First-principles data

Within vdW-DF3-opt2, rhombohedral platinum cobalt oxide (PtCoO2) in No. 166 is found to have an average DOS within approximately ±0.2 eV of the Fermi level of 0.148 states/eV per atom.
Within GGA-PBEsol, cubic Ti3W5 intermetallic in No. 229 is found to have a bulk modulus B_0 of 234 GPa.